First-principles data

[SevenNet-0+D3(BJ) (machine-learned potential)] ordered Mg0.5Zn0.5Al2O4 (F-43m, #216): polycrystalline longitudinal elastic wave velocity vl = 8.740 km/s, polycrystalline transverse sound velocity = 4.721 km/s, θD^el = 739.5 K
[PET-OMat-S (machine-learned potential)] TiNi3 (Pm-3m, #221), lattice fixed to that of TiPt3: polycrystalline longitudinal elastic wave velocity vl = 3.903 km/s, polycrystalline transverse sound velocity = 2.499 km/s, θD^el = 328.9 K
[MACE-MPA-0 (machine-learned potential)] Mg7V (Fm-3m) (remark: not the ground state): polycrystalline longitudinal elastic wave velocity vl = 5.649 km/s, polycrystalline transverse sound velocity = 3.062 km/s, θD^el = 364.8 K
[PBE] L12 MnZn3 (remark: not the ground state): polycrystalline longitudinal elastic wave velocity vl = 4.360 km/s, polycrystalline transverse sound velocity = 2.407 km/s, θD^el = 331.7 K
[PBEsol] GaSb, lattice fixed to that of GaBi: polycrystalline longitudinal elastic wave velocity vl = 3.625 km/s, polycrystalline transverse sound velocity = 2.318 km/s, θD^el = 239.6 K; vs measured: unstrained GaSb (F-43m): longitudinal speed of sound = 4.26 km/s (298 K), transverse speed of sound = 2.52 km/s, Debye temperature = 266 K
[MACE-MPA-0 (machine-learned potential)] Cu3Au-type VPt3: polycrystalline longitudinal elastic wave velocity vl = 4.850 km/s, polycrystalline transverse sound velocity = 2.579 km/s, θD^el = 347.0 K
[PET-OMat-S (machine-learned potential)] PtIrSi (F-43m): polycrystalline longitudinal elastic wave velocity vl = 4.731 km/s, polycrystalline transverse sound velocity = 2.372 km/s, θD^el = 319.2 K
[MACE-MPA-0 (machine-learned potential)] Rh2Sb (Fm-3m, #225): polycrystalline longitudinal elastic wave velocity vl = 4.615 km/s, polycrystalline transverse sound velocity = 2.206 km/s, θD^el = 280.7 K